First-principles data

## trigonal LiNbO3(11-20) surface, 5.1 Å film
HSE06 results
calculated band gap E_g: 5.00 eV
experimental value: bulk LiNbO3 (trigonal, R3c): band gap 4.2 eV (single crystal)